Computed values

1. Sn4Ca4SrBa3 [Pm, No. 6]: r²SCAN formation energy -0.82 eV atom⁻¹
2. GaBiCl6 [P312]: SevenNet-0+D3(BJ) (machine-learned potential) formation energy -1.18 eV atom⁻¹
3. AlHg2CuSe2S2 [Fmm2, No. 42]: r²SCAN formation energy -0.54 eV atom⁻¹
4. Mo3Nb2Ti [Amm2, No. 38]: PET-MAD-S 1.6 (machine-learned potential) formation energy -0.08 eV atom⁻¹
5. Hg2MgZn3S6 [Cm]: LDA (remark: doubtful: it includes the strain energy of another functional's geometry) formation energy -0.75 eV atom⁻¹
6. Pb4S7O [P1]: GGA-PBEsol formation energy -0.35 eV atom⁻¹
7. AlAuS2 [P42/m, No. 84]: MACE-MPA-0+D3(BJ) (machine-learned potential) formation energy -0.68 eV atom⁻¹
8. NbAl [Cmmm]: HSE (remark: doubtful: it includes the strain energy of another functional's geometry) formation energy -0.38 eV atom⁻¹
9. CoAgSn4 [P4/mmm]: TPSS (remark: doubtful: it includes the strain energy of another functional's geometry) formation energy -0.01 eV atom⁻¹
10. PtRh2Zn [Cmmm]: GGA-PBEsol formation energy -0.19 eV atom⁻¹
11. BaSr3SbBr5 [Imm2]: r²SCAN formation energy -2.26 eV atom⁻¹
12. ZnCdHf [P4/nmm, No. 129]: HSE (remark: doubtful: it includes the strain energy of another functional's geometry) formation energy -0.07 eV atom⁻¹
13. Ta4Ti2ZrHfGe4 [Amm2, No. 38]: GAM formation energy -0.43 eV atom⁻¹
14. ScCsTe2 [R-3m, No. 166]: GGA-PBEsol formation energy -1.25 eV atom⁻¹
15. Pd3NiNb4Hf4 [I4mm, No. 107]: SevenNet-0 (machine-learned potential) formation energy -0.37 eV atom⁻¹
16. Pb6SiO8 [F-43m]: r²SCAN+rVV10 formation energy -1.63 eV atom⁻¹
17. Sn2Rh [I4/mcm, No. 140]: MS-B86bl formation energy -0.46 eV atom⁻¹
18. SrLi4Sb2 [R-3m, No. 166]: HSE formation energy -0.89 eV atom⁻¹
19. L12 TiIr3 [Pm-3m]: SevenNet-0 (machine-learned potential) formation energy -0.72 eV atom⁻¹
20. Cd3ZnS4 [P-4m2]: BLYP formation energy -0.76 eV atom⁻¹
21. Ag2Ti [P4/nmm, No. 129]: LDA formation energy -0.05 eV atom⁻¹
22. GaCd3Sr [I4mm, No. 107]: LDA (remark: doubtful: it includes the strain energy of another functional's geometry) formation energy -0.31 eV atom⁻¹
23. HfAg2As2 [P-3m1, No. 164]: PET-OMat-S (machine-learned potential) formation energy -0.28 eV atom⁻¹
24. LaMg2Si2 [I4/mmm]: GGA-PBEsol formation energy -0.49 eV atom⁻¹
25. SnGeBi2S5 [R3m, No. 160]: r²SCAN+rVV10 formation energy -0.40 eV atom⁻¹
26. Ga3AlPAs2Sb [P1, No. 1]: SevenNet-0+D3(BJ) (machine-learned potential) formation energy -0.30 eV atom⁻¹
27. Zn3CdSTe3 [R3m, No. 160]: r²SCAN formation energy -0.61 eV atom⁻¹
28. Ba2P [I41/amd, No. 141]: optB88-vdW (remark: doubtful: it includes the strain energy of another functional's geometry) formation energy -0.87 eV atom⁻¹
29. Pt5ScS [P4/mmm, No. 123]: r²SCAN formation energy -0.63 eV atom⁻¹
30. NiRu2 [P-3m1, No. 164]: MS2 formation energy 0.18 eV atom⁻¹
31. LaCN2Cl [P21/m, No. 11]: PET-MAD-S 1.6 (machine-learned potential) formation energy -1.51 eV atom⁻¹
32. Nb3Se [Pm-3n]: PET-OMAD-S (machine-learned potential) formation energy -0.22 eV atom⁻¹